[r²SCAN+rVV10] La8As3P4 [C2/m]: mean Bader basin volume (La) = 25.2 Å³, mean Bader basin volume (As) = 35.5 Å³, mean Bader basin volume (P) = 33.3 Å³
[r²SCAN shifted to the HSE06 gap] K3PaNb2O9 [P-3m1]: refractive index at long wavelengths = 2.13, electronic permittivity = 4.54, refractive index at 589 nm = 2.21, birefringence at long wavelengths = 0.002, birefringence at 589 nm = 0.005, Abbe number = 20